tetragonal NaInCl2 (space group P4/mmm) | r2SCAN, of the electrons alone, at long wavelengths | Δn 0.036 | refraction index 2.128
rhombohedral K4Pt3 (space group R-3m) | r2SCAN, of the electrons alone, at long wavelengths | Δn 1.441 | refraction index 2.733